Computed values

With r2SCAN+rVV10, we obtain for orthorhombic NaLiTe (space group Pnma) (evaluated at temperature T = 300 K) a lattice thermal conductivity κ<sub>L</sub> in the a direction of 2.4 W m⁻¹ K⁻¹, a κ<sub>L</sub>,b of 2.5 W m⁻¹ K⁻¹ and a κ<sub>ph</sub> ∥ c of 2.3 W m⁻¹ K⁻¹.

Calculations on triclinic Sc<sub>2</sub>SiO<sub>4</sub>(CO<sub>3</sub>) (space group P-1) with r²SCAN yield an ε<sub>s</sub> of 12.9.